DFT results

| crystal | symmetry | case | theory | remark | isotropic ¹⁷O hyperfine constant A_iso [MHz] | electron–nuclear dipolar coupling constant T for ¹⁷O (A∥ = A_iso + 2T) [MHz] |
|---|---|---|---|---|---|---|
| HfO2 | Pca21 | Si on Hf's site next to a vacancy of O, charge -1, spin 1/2, on the O site with 3 Hf at a mean 2.10 Å, about C1 symmetry, nucleus: O with 3 Hf at 2.08 to 2.12 Å, 2.73 Å from the atom with the most spin | r²SCAN on HSE06 geometries | the electron may be partly the host's own; in a test radical the isotropic part was over 25% off the all-electron value | -31.6 | -3.65 |